First-principles data

[HSE06] 3C-gallium monophosphide, vacancy–Si defect pair (Va(Ga)–Si(Ga)), charge -1, spin 1/2, about C1 symmetry, nucleus: P with 3 Ga at 2.32 to 2.34 Å, 3.6 Å from the atom with the most spin (remark: the isotropic part lacks core polarization): principal ³¹P hyperfine value (smallest in size) = 127 MHz, principal ³¹P hyperfine value (middle in size) = 128 MHz, principal ³¹P hyperfine value (largest in size) = 192 MHz